When the gas-phase dissociation MoCl(OMe) → MoCl + OCH3 is calculated with PBE0-D3(BJ)//ωB97X-D3(BJ) (remark: not checked against measurements), the bond dissociation energy D_0 is 3.41 eV. When P(CF3)3 → P(CF3)2 + CF3 (gas phase) is calculated with r2SCAN-D4//ωB97X-D3(BJ) (remark: not checked against measurements), the bond dissociation energy D_0 is 2.72 eV. We ran ωB97M-V//ωB97X-D3(BJ) on the gas-phase dissociation CuF(vtms) → Cu(vtms) + F (vtms: vinyltrimethylsilane) (remark: not checked against measurements) and found that its bond dissociation energy D_0 is 5.74 eV. We ran r2SCAN-D4//ωB97X-D3(BJ) on the gas-phase dissociation WOCl4(OMe2) → WOCl4 + Me2O (remark: not checked against measurements) and found that its bond dissociation energy D_0 is 0.66 eV. We ran ωB97M-V//ωB97X-D3(BJ) on the gas-phase atomization of ReBr to Re + Br (remark: not checked against measurements; includes a large, rough spin-orbit shift; a ground state's spin is unsure) and found that its bond dissociation energy D_0 is 2.32 eV. We ran B2GP-PLYP-D3(BJ)//ωB97X-D3(BJ) on the gas-phase dissociation CoCp(CO)(N2) → CoCp(CO) + N2 (remark: not checked against measurements; a ground state's spin is unsure) and found that its bond dissociation energy D_0 is 1.09 eV. We ran CCSD(T)//ωB97X-D3(BJ) on Ni(OH)2 → Ni(OH) + OH (gas phase) (remark: not checked against measurements; spin-contaminated) and found that its bond dissociation energy D_0 is 4.22 eV. We ran ωB97M-V//ωB97X-D3(BJ) on the gas-phase dissociation WMe5 → WMe4 + CH3 (remark: not checked against measurements) and found that its bond dissociation energy D_0 is 1.69 eV.